Computed values

yttrium scandate (Pnma, no. 62); r²SCAN; calculated band gap 5.05 eV [measured: YScO3 (amorphous): band gap 6.0 eV (film)]
AgAsIn2Te2 (I-4m2, no. 119); HSE06; calculated minimum direct band gap 0.52 eV